Simulation summary

| compound | system | functional | remark | result |
|---|---|---|---|---|
| the aqueous cleavage of the Si-O bond of SiF3-OGe(OH)3 (a cluster model of SiGe's oxide) by F⁻ | 3 further explicit waters, etchant at 1 mol/L, associative path | ωB97M-V/SMD//B3LYP-D4 | this method missed its lab check; no saddle was found, so a constrained structure stands in for it; in ωB97M-V/SMD it lies below a neighboring minimum, so is no barrier from that side | ΔG of TS1 for Si-F bond formation at 25 °C with respect to the separate reactants 12.7 kJ/mol |
| the aqueous cleavage of the Ga-N bond of Ga(OH)2(H2O)-NHGa(OH)2(H2O) (a cluster model of GaN) by HCl | 3 further explicit waters, etchant at 1 mol/L, its parts already together, a path on which the metal first binds the new group | PBE0-D3(BJ)/SMD//B3LYP-D4 | this method missed its lab check; no saddle was found, so a constrained structure stands in for it; includes the metal's uptake of water; the metal may hold too few waters; forms with a further bridge, which can be much lower, were left out | ΔG of TS1 for Ga-Cl bond formation at 25 °C with respect to the separate reactants -26.5 kJ/mol |
| Si–Ge bond cleavage in SiH2(GeH3)-GeH3 (SiGe cluster model) by OH⁻ and N(CH3)4⁺ in aqueous solution | associative route in 1 M pre-associated etchant with 3 extra explicit solvent waters | r2SCAN-D4/SMD//B3LYP-D4 | this method missed its lab check; a structure keeps a stray imaginary mode; the vibrations don't confirm a saddle | ΔG of TS1 for Si-O bond formation at 25 °C with respect to the separate reactants 50.0 kJ/mol |
| Ge-H bond cleavage in GeH(SiH3)F-H (SiGe cluster model) by aqueous HF2⁻ | 3 additional explicit water molecules, 1 M etchant, associative mechanism | DLPNO-CCSD(T)/CBS//B3LYP-D4 plus ωB97M-V/SMD solvation | this method missed its lab check; no saddle was found, so a constrained structure stands in for it | ΔG of TS1 for Ge-F bond formation at 25 °C with respect to the separate reactants 30.3 kJ/mol |
| aqueous-phase oxidation of GeH(SiH3)F-SiH3 (a model cluster for SiGe) with H2O2 at the Ge-Si bond | reactants plus 3 explicit H2O, etchant conc. 1 M, multistep oxidative route | PBE0-D3(BJ)/SMD//B3LYP-D4 | this method missed its lab check; in ωB97M-V/SMD it lies below a neighboring minimum, so is no barrier from that side | free energy of TS1 with respect to the isolated reactants at 25 °C (Si–O formation with 2 H transfers) 67.1 kJ/mol |
| the aqueous cleavage of the Ge-Si bond of Ge(OH)3-SiH3 (a cluster model of SiGe) by water | 3 further explicit waters, in pure water, associative path | LC-ωPBE-D3(BJ)/SMD//B3LYP-D4 | this method missed its lab check; in ωB97M-V/SMD it lies below a neighboring minimum, so is no barrier from that side | free energy of TS1 with respect to the isolated reactants at 25 °C (Ge–O formation with 2 H transfers) 83.5 kJ/mol; Gibbs free energy of TS3 (2 H transfers) relative to the separated reactants at 25 °C 170.0 kJ/mol |
| GeH(GeH3)(OH)-H oxidation at the Ge-H bond (Ge cluster model, oxidant: HO2⁻, solvent: water) | reactants plus 3 explicit H2O, etchant conc. 1 M, multistep oxidative route | r2SCAN-D4/SMD//B3LYP-D4 | this method missed its lab check; no saddle was found, so a constrained structure stands in for it | ΔG of TS1 for Ge-O bond formation at 25 °C with respect to the separate reactants 24.0 kJ/mol |
| ethylenediamine-assisted hydrolysis of the Si–N bond in the silicon nitride cluster model SiF3-N(SiH3)2 in aqueous solution | 3 additional explicit water molecules, 1 M etchant, associative mechanism | LC-ωPBE-D3(BJ)/SMD//B3LYP-D4 | this method missed its lab check; no saddle was found, so a constrained structure stands in for it | ΔG of TS1 for Si-O bond formation at 25 °C with respect to the separate reactants 30.4 kJ/mol |
| the aqueous cleavage of the Si-O bond of Si(OH)3-OSi(OH)3 (a cluster model of SiO2) by water (helped by F⁻) | 3 further explicit waters, etchant at 1 mol/L, associative path | r2SCAN-D4/SMD//B3LYP-D4 | this method missed its lab check; in ωB97M-V/SMD it lies below a neighboring minimum, so is no barrier from that side | ΔG at 25 °C from the separated reactants to the first transition state (Si–O bond formation with hydrogen transfer) 37.9 kJ/mol |
| Ge-Sn bond-breaking step in wet etching of GeSn (modeled by the GeF3-SnH3 cluster) by liquid water | in neat water with 3 additional explicit waters, associative route | LC-ωPBE-D3(BJ)/SMD//B3LYP-D4 | this method missed its lab check; in ωB97M-V/SMD it lies below a neighboring minimum, so is no barrier from that side | Gibbs energy of the first transition state relative to the separated reactants (2 Ge-O bonds form, 25 °C) 41.5 kJ/mol |
| acidic Si–C hydrolysis (cluster: Si(OH)F2-CH3, model for: low-k SiCOH, etchant: aq. H3O⁺) | 3 additional explicit water molecules, 1 M etchant, associative mechanism | r2SCAN-D4/SMD//B3LYP-D4 | this method missed its lab check; in ωB97M-V/SMD it lies below a neighboring minimum, so is no barrier from that side; probably too high, as the hydronium must stay beside the bond | ΔG at 25 °C from the separated reactants to the first transition state (Si–O bond formation with hydrogen transfer) 61.4 kJ/mol |
| the aqueous cleavage of the Ge-O bond of GeH(GeH3)2-OH (a cluster model of germanium) by HF with H3O⁺ | 3 further explicit waters, etchant at 1 mol/L, its parts already together, associative path | ωB97M-V/C-PCM//B3LYP-D4 | this method missed its lab check; a structure keeps a stray imaginary mode | ΔG at 25 °C from the separated reactants to the first transition state (Ge–F bond formation with hydrogen transfer) 24.8 kJ/mol |
| wet-etch reaction in which liquid water breaks the Ge-Ge bond of germanium modeled as a Ge(GeH3)3-GeH3 cluster | direct reaction in pure water with 3 more waters included explicitly, no intermediate adduct | ωB97M-V/C-PCM//B3LYP-D4 | this method missed its lab check; no saddle was found, so a constrained structure stands in for it | G_TS1 − ΣG(isolated reactants) at 25 °C (forming Ge–O and breaking Ge–Ge with H transfer) 217.4 kJ/mol |
| reaction of SiF3-NH2 (SiN cluster model) with liquid water to break the Si-N bond | in neat water with 3 additional explicit waters, associative route | PBE0-D3(BJ)/SMD//B3LYP-D4 | this method missed its lab check; no saddle was found, so a constrained structure stands in for it | ΔG of TS1 for Si-O bond formation at 25 °C with respect to the separate reactants 22.1 kJ/mol |
| aqueous cleavage of the Si-H bond of Si(SiH3)(PH2)(OH)-H (a cluster model of silicon with phosphorus) by water | in neat water with 3 additional explicit waters, associative route | r2SCAN-D4/SMD//B3LYP-D4 | this method missed its lab check; in ωB97M-V/SMD it lies below a neighboring minimum, so is no barrier from that side | free energy of TS1 with respect to the isolated reactants at 25 °C (Si–O formation with 2 H transfers) 65.2 kJ/mol |
| Si–H cleavage reaction of SiF3-H with OH⁻ in water | 3 additional explicit water molecules, 1 M etchant, associative mechanism | ωB97M-V/C-PCM//B3LYP-D4 | this method missed its lab check; no saddle was found, so a constrained structure stands in for it | ΔG at 25 °C from the separated reactants to the first transition state (Si–O bond formation with hydrogen transfer) 36.7 kJ/mol |
| the aqueous cleavage of the Si-O bond of SiF3-OB(OH)2 (a cluster model of borosilicate glass) by acid hydrolysis with H3O⁺ | 3 further explicit waters, etchant at 1 mol/L, associative path | PBE0-D3(BJ)/SMD//B3LYP-D4 | this method missed its lab check; no saddle was found, so a constrained structure stands in for it; probably too high, as the hydronium must stay beside the bond | ΔG of TS1 for Si-O bond formation at 25 °C with respect to the separate reactants 47.7 kJ/mol |
| W–O bond breaking mediated by two HF in the WO3 model compound WO2(OH)-OWO2OH in water | 3 additional explicit water molecules, 1 M preassociated etchant, incoming ligand binds to the metal first | ωB97M-V/SMD//B3LYP-D4 | this method missed its lab check; in ωB97M-V/SMD it lies below a neighboring minimum, so is no barrier from that side; includes the metal's uptake of water; the metal may hold too few waters; forms with a further bridge, which can be much lower, were left out | ΔG of TS1 for W-F bond formation at 25 °C with respect to the separate reactants 13.6 kJ/mol |
| aqueous Si–H oxidation of Si(OH)F2-H with HO2⁻ as the oxidizing agent | reactants plus 3 explicit H2O, etchant conc. 1 M, multistep oxidative route | r2SCAN-D4/SMD//B3LYP-D4 | this method missed its lab check; the vibrations don't confirm a saddle | ΔG of TS1 for Si-O bond formation at 25 °C with respect to the separate reactants 16.7 kJ/mol |
| Al-O bond breaking by H2SO4(aq) in Al2O3 modeled as an Al(OH)2(H2O)-OAl(OH)2(H2O) cluster | 3 additional explicit water molecules, 1 M preassociated etchant, incoming ligand binds to the metal first | ωB97M-V/SMD//B3LYP-D4 | this method missed its lab check; in ωB97M-V/SMD it lies below a neighboring minimum, so is no barrier from that side; includes the metal's uptake of water; the metal may hold too few waters; forms with a further bridge, which can be much lower, were left out | ΔG of TS1 for Al-O bond formation at 25 °C with respect to the separate reactants -36.5 kJ/mol |
| Zr-O bond breaking by H2O2(aq), without O-O scission, in ZrO2 modeled as a Zr(OH)2F-OZr(OH)3 cluster | pathway with the entering group first bound to the metal, at 1 M etchant with 3 more explicit waters | ωB97M-V/C-PCM//B3LYP-D4 | this method missed its lab check; no saddle was found, so a constrained structure stands in for it; includes the metal's uptake of water; the metal may hold too few waters; forms with a further bridge, which can be much lower, were left out | ΔG of TS1 for Zr-O bond formation at 25 °C with respect to the separate reactants -47.3 kJ/mol |
| wet-etch step in which H3PO4 in water breaks the Si-O bond of SiF3-OGe(OH)3 (cluster model of the oxide formed on SiGe) | 3 additional explicit water molecules, 1 M etchant, associative mechanism | LC-ωPBE-D3(BJ)/SMD//B3LYP-D4 | this method missed its lab check; in ωB97M-V/SMD it lies below a neighboring minimum, so is no barrier from that side | ΔG of TS1 for Si-O bond formation at 25 °C with respect to the separate reactants 15.7 kJ/mol; G(TS4) − G(separated reactants) for H transfer at 25 °C 22.2 kJ/mol |
| aqueous reaction Si(NH2)2F-NHSiH3 + H3PO4 + H3O⁺ (Si–N cleavage, silicon nitride cluster model) | associative route in 1 M pre-associated etchant with 3 extra explicit solvent waters | LC-ωPBE-D3(BJ)/SMD//B3LYP-D4 | this method missed its lab check; in ωB97M-V/SMD it lies below a neighboring minimum, so is no barrier from that side | ΔG of TS1 for Si-O bond formation at 25 °C with respect to the separate reactants -17.3 kJ/mol; TS5 Gibbs free energy w.r.t. reactants at infinite separation (H transfer, 25 °C) -139.5 kJ/mol |
| the aqueous cleavage of the Ge-Ge bond of GeH2(GeH3)-GeH3 (a cluster model of germanium) by water (helped by ethylenediamine) | 3 further explicit waters, etchant at 1 mol/L, direct path with no adduct | PBE0-D3(BJ)/SMD//B3LYP-D4 | this method missed its lab check; no saddle was found, so a constrained structure stands in for it | Gibbs energy of the first transition state relative to the separated reactants (Ge-O forms, Ge-Ge breaks and 2 H transfers, 25 °C) 120.7 kJ/mol |